DFT results

wurtzite AlN with Ge on 6.25% of the cation sites and compensating vacancies on 2.08% of the cation sites, stress-free, one quasi-random Al44Ge3N48 cell by r²SCAN+rVV10 → effective coordination number of Al 4.0, mean bond length of Al 1.887 Å, effective coordination number of Ge 3.9, mean bond length of Ge 1.867 Å, effective coordination number of N 3.9, mean bond length of N 1.886 Å
layered hexagonal (held flat) AlN with Ca on 25% of the cation sites and Ti on 25% of the cation sites, stress-free, one quasi-random Al24Ca12Ti12N48 cell by r²SCAN+rVV10 → effective coordination number of Al 4.3, mean bond length of Al 1.971 Å, effective coordination number of Ca 4.8, mean bond length of Ca 2.280 Å, effective coordination number of Ti 4.2, mean bond length of Ti 1.981 Å
wurtzite Al0.75Sc0.25N with Zn on 2.08% of the cation sites and Hf on 2.08% of the cation sites, stress-free, one quasi-random Al34Sc12HfZnN48 cell by r²SCAN+rVV10 → effective coordination number of Al 4.0, mean bond length of Al 1.901 Å, effective coordination number of Sc 4.0, mean bond length of Sc 2.076 Å, effective coordination number of Zn 4.0, mean bond length of Zn 2.036 Å
vacancy-compensated Al-doped Pca2₁ HfO2, Al on 6.25% of cation sites and vacancies on 1.56% of O sites, in-plane lattice fixed to the polar phase's (111) plane at -2% biaxial strain, most stable orientation of this phase, one Hf30Al2O63 special quasirandom structure by r²SCAN+rVV10 (remark: the best-oriented polar phase is strongly distorted) → effective coordination number of Al 4.4, mean bond length of Al 1.840 Å, effective coordination number of Hf 6.5, mean bond length of Hf 2.114 Å, effective coordination number of O 3.2, mean bond length of O 2.094 Å